First-principles data

- dissociation of adsorbed H$_{2}$O into adsorbed OH and H on Ru(10$\bar{1}$5) at an EtCp precoverage of 1.8 nm⁻², surface cell area 1.69 nm²: rev-vdW-DF2 (remark: not checked against measurements) reaction energy at infinite separation of the adsorbed species -0.90 eV
- dissociation of adsorbed CH$_{3}$CH$_{2}$I into adsorbed CH$_{2}$CH$_{2}$I and H on Ir(111) at an EtCp precoverage of 1.9 nm⁻², surface cell area 1.61 nm²: optB88-vdW//rev-vdW-DF2 (remark: not checked against measurements) reaction energy at infinite separation of the adsorbed species 0.10 eV
- transformation of surface-bound Ta(NH)I$_{3}$ into surface-bound Ta(HI)NI$_{2}$ on the nitrogen-terminated (10$\bar{1}$1) face of epsilon-TaN: r2SCAN+rVV10//rev-vdW-DF2 (remark: this method puts whole depositions too far uphill; a pose with a barely broken bond is lower) reaction energy at infinite separation of the adsorbed species 0.61 eV
- the reaction CHC(O)CCHCHC* → CCHCHCCO* + CH* on Pt(111): RPBE//rev-vdW-DF2 (remark: not checked against measurements) reaction energy at infinite separation of the adsorbed species -0.67 eV
- α-cristobalite SiO2(101) with 4.9 single silanols per nm², reaction O-SiH2I* + H2O2 → O-SiHI(OH)* + H2O (oxidant's insertion; following O-H* + SiH2I2 → O-SiH2I* + HI; the grafted Si is bonded to one O of the surface), 1.63 nm² cell: HSE06-D3(BJ)//r2SCAN+rVV10 with a ωB97M-V cluster correction (remark: not checked against measurements; other bonds change too) E$_{rxn}$ (non-interacting reactants to non-interacting products) -5.02 eV, E(adsorbed products before desorption) − E(separated reactants) -5.73 eV, desorption energy E$_{des}$ of the gaseous product 0.71 eV
- reaction Ni(CH2CHCH2)(Cp)* → Ni(cyclo[CCHCHCHCH])(CH2CHCH2)* + H* on Al/Ni-terminated NiAl(110) precovered with 12.8 Al per nm², surface cell area 0.94 nm²: optB88-vdW//rev-vdW-DF2 (remark: this method puts whole depositions too far uphill; the surface itself rearranges; an adsorbate's ring lies on the surface, and has nearly left its metal; an adsorbed state may be short-lived) reaction energy at infinite separation of the adsorbed species -0.01 eV
- H-terminated Ge(001)-(2×1) except at the reaction site, reaction PHC(CH3)3* → PH2* + CH2C(CH3)2(g) (β-hydride elimination; the group's β H atom goes to the P atom that bore the alkyl) at the two atoms of one dimer (Ge-PHC(CH3)3 and Ge-H), 2.56 nm² surface cell: HSE06-D3(BJ)//r2SCAN+rVV10 with a ωB97M-V cluster correction (remark: not checked against measurements) net reaction energy to the desorbed, separated products 1.25 eV, ΔE$_{r}$ to the adsorbed product state, prior to desorption 1.00 eV, E$_{des}$ of the gaseous product 0.25 eV
- reaction of adsorbed SiH$_{4}$ with adsorbed I to give adsorbed SiH$_{3}$ and HI on the Si-terminated hexagonal MoSi$_{2}$(10$\bar{1}$1) surface: RPBE//rev-vdW-DF2 (remark: not checked against measurements; the surface itself rearranges) reaction energy at infinite separation of the adsorbed species 0.70 eV